Simulation summary

Task: estimate the B2GP-PLYP-D3(BJ)//ωB97X-D3(BJ) result for gaseous SeHEt (name: ethylhydridoselenium).
Answer: vertical IE 8.78 eV

Task: estimate the r2SCAN-D4//ωB97X-D3(BJ) result for gaseous AlH2(hmds) (name: (bis(trimethylsilyl)amido)dihydridoaluminium) (remark: this method's mean absolute error is over its lab check's limit).
Answer: vertical IE 8.32 eV

Task: estimate the PBE0-D3(BJ)//ωB97X-D3(BJ) result for gaseous Ta(NtBu)Cl3 (name: (tert-butylimido)trichlorotantalum) (remark: not checked against measurements).
Answer: vertical IE 9.39 eV, first adiabatic ionization energy 8.91 eV, electron affinity at the fixed neutral geometry 0.75 eV, AEA 1.11 eV and VDE (anion) 1.73 eV

Q: What does B2GP-PLYP-D3(BJ)//ωB97X-D3(BJ) give for gaseous NbH5 (name: niobium pentahydride) (remark: not checked against measurements)?
A: The vertical IE is 11.17 eV, the ionization energy (adiabatic, cation rearranged) is 7.75 eV, the electron affinity at the fixed neutral geometry is 1.37 eV, the AEA is 1.63 eV and the VDE (anion) is 1.83 eV.